Computed values

Q: What does ωB97X-D3(BJ) give for gaseous ZrCl3(NMe2) (name: trichloro(dimethylamido)zirconium)?
A: The zero-point energy is 2.344 eV.

Q: What does r2SCAN+rVV10 give for a C atom (in C8H10O2Ru; bonded to 3 H and C; one of 2 alike) of the adsorbed product of the step Ru(dmbd)(CO)3 → Ru(dmbd)(CO)2* + CO (dmbd = 2,3-dimethylbutadiene) on hydroxylated α-Al2O3(0001) surface with 15.3 bridging OH groups per nm² (coverage 0.73 per nm²) (remark: the product may have lower forms)?
A: The bond length d(C-H) is 1.09 Å, the C–C bond length is 1.50 Å and the vertical offset Δz from the highest non-H atom of the pre-adsorption surface is 5.2 Å.

Task: estimate the ωB97M-V//ωB97X-D3(BJ) result for gas-phase GaCl2(OCH2CF3) fragmentation yielding GaCl2 and OCH2CF3 (remark: not checked against measurements).
Answer: BDE at 0 K 3.75 eV

Task: estimate the ωB97M-V//ωB97X-D3(BJ) result for gaseous Ba(OH)2 (name: dihydroxobarium).
Answer: positive-ion energy change on relaxing from the neutral's geometry -1.16 eV and energy of the relaxed anion relative to the anion at the neutral geometry -0.05 eV

Q: What does LAK on r2SCAN geometries give for an O atom (bonded to 3 In at 2.06 to 2.14 Å) in amorphous In-Zn oxide (In:Zn = 1:1) (defect-free, quenched sample 2) (remark: such values missed their lab check; a learned potential made the glass)?
A: The nuclear quadrupole coupling constant C_Q of ¹⁷O is 4.47 MHz.

Task: estimate the r2SCAN+rVV10 result for Cl-covered Ir(111) at a coverage of 11.8 Cl atoms/nm², starting from the clean surface (0.76 nm² cell) (remark: a rebuilt layer, which a real surface needn't reach).
Answer: N_broken (back bonds, per cell) 9

Q: What does LAK on r2SCAN geometries give for an O atom (bonded to 1 In, 1 Ga and 1 Zn; 2.93 Å from the defect) at an O vacancy holding two H (charge +2; as one H on metal and a hydroxyl; the missing O was bonded to 3 In; nearest metals In at 2.0 Å, In at 2.1 Å, In at 2.3 Å, Zn at 3.1 Å and In at 3.2 Å) in amorphous InGaZnO4 (a-InGaZnO4) (remark: such values missed their lab check; a learned potential made the glass)?
A: The nuclear quadrupole coupling constant C_Q of ¹⁷O is 3.75 MHz.

Q: What does DFT-PBEsol give for diffusion of the Cu self-interstitial along the (112)[1-10] symmetric tilt grain boundary in θ-CuAl2 (remark: not checked against measurements)?
A: The segregation energy of the defect from the CuAl2 lattice interior (negative = trapped at the boundary) is -1.24 eV.

Task: estimate the LAK on r2SCAN geometries result for an O atom (bonded to 1 In, 1 Ga and 1 Zn; 2.85 Å from the defect) at an O vacancy holding two H (charge 0; as two H on metals; the missing O was bonded to 2 Ga and 1 Zn; nearest metals Ga at 1.7 Å, Zn at 2.0 Å, Ga at 2.0 Å, Ga at 3.1 Å and In at 3.4 Å) in amorphous oxide with a metal composition of In:Ga:Zn = 1:3:2 (remark: such values missed their lab check; a learned potential made the glass).
Answer: nuclear quadrupole coupling constant C_Q of ¹⁷O 3.79 MHz

Task: estimate the r2SCAN with HSE06 band edges result for Ca on Mg's site in MgO (Fm-3m).
Answer: only stable charge state 0.00 e

Task: estimate the DFT-PBEsol result for ZrAs2 (Pnma) (r2SCAN structure, axes b < a < c).
Answer: (ρ₀λ)_a, constant mean free path 48.6 ×10⁻¹⁶ Ω m², ρ₀λ product along b (constant mean free path approximation) 74.9 ×10⁻¹⁶ Ω m², c-axis ρ₀λ figure of merit in the constant-mean-free-path approximation 155 ×10⁻¹⁶ Ω m² and ρλ product (constant mean free path, from the direction-averaged conductivity) 74.3 ×10⁻¹⁶ Ω m²

Q: What does PBE0-D3(BJ)/SMD//B3LYP-D4 give for the aqueous cleavage of the Al-N bond of [Al(OH)3-NH2]⁻ (a cluster model of AlN in an alkali) by water (3 further explicit waters, in pure water, hydrolysis) (remark: this method missed its lab check; the change with temperature is unreliable; the metal has fewer neighbors than in many solids, so may react far more easily than its film; the metal may hold too few waters; ωB97M-V's barriers on metals are below measured ones)?
A: The lg(k/s⁻¹) per bond from Eyring theory in pure H2O at 80 °C is 12.2 and the lg(k/s⁻¹) per bond from Eyring theory in pure H2O at 160 °C is 12.6.

Q: What does transition-state theory on ωB97M-V//r2SCAN+rVV10 give for the etch step (*O)2SiF2 + HF(g) → (*O)SiF3 + *OH (HF breaking the Si-O back bond, with a neighbouring group of the surface as the proton's relay; once the site has reacted with 1 HF) on amorphous SiO2 with 4.1 OH per nm² (at a site where one Si atom starts bonded to F at 1.57, F at 1.57, O at 1.61, O at 1.61 Å, 1.45 nm² cell) (remark: r2SCAN+rVV10 missed its lab check on barriers; a higher saddle may lie on the way; one patch of a glass that a learned potential made; one site of one small amorphous model; the surface is metastable, as it has a lower form)?
A: The log10 of the rate of passing over the activation barrier in s⁻¹ per available site, gas reactant at 1 Torr, 250 °C is -9.1, the log10 of the rate of passing over the activation barrier in s⁻¹ per available site, gas reactant at 1 Torr, 600 °C is -4.8, the log10 of the first-order rate constant in s⁻¹ for reaction of the adsorbed reactant at 25 °C is -19.0, the log10 of the first-order rate constant in s⁻¹ for reaction of the adsorbed reactant at 250 °C is -6.1 and the log10 of the first-order rate constant in s⁻¹ for reaction of the adsorbed reactant at 600 °C is 0.8.

Q: What does DFT (r2SCAN) give for Ru at the Σ9 (221)[1-10] symmetric tilt grain boundary in bcc Mo (substituting for Mo, 1.12 solute atoms per nm²)?
A: The nearest-neighbour Ru–Mo spacing (minimum) is 2.40 Å, the Bader charge of the Ru solute is -0.98 e and the increase in normal expansion over the pure, solute-free grain boundary is -0.02 Å.

Task: estimate the r2SCAN+rVV10 result for one Cr atom on free-standing monolayer 1H-MoSe2 with a vacancy of one Mo and all its six Se neighbours (remark: this method missed its lab check; the empty opening is metastable; a lower state that displaces an atom of the sheet isn't counted).
Answer: adsorption energy at the most stable site, relative to the isolated atom (positive = bound) 4.65 eV, energy of the Cr atom at its global minimum site, bulk Cr as reference -0.90 eV and energy at the most stable site relative to an adatom on the pristine sheet -3.50 eV

Q: What does rev-vdW-DF2 give for CCHCC(a) → CHC(a) + C2(a), CoAl(110), Al/Co termination?
A: The breaking C–C bond length in the transition state is 2.13 Å, the transition-state imaginary-mode wavenumber with immobile slab atoms, sign dropped is 270 cm^-1, the net Bader charge of the adsorbate at the transition state is -2.47 e and the ZPE correction to Ea,fwd is -0.05 eV.